Calculated properties

SiO2: α-quartz with 1 N and 2 Si added, and 1 O removed, in charge state −1, structure 263fb5 by r²SCAN -> energy relative to the starting structure -1.80 eV
chalcostibite CuS₂Sb(001) [Pnma, orthorhombic] by PBE -> ionisation energy 5.2 eV [experiment: CuS2Sb (Pnma): ionisation energy 4.98 eV (surface cleaned in vacuo, no thermal treatment, Sb- and S-rich surface, XPS)]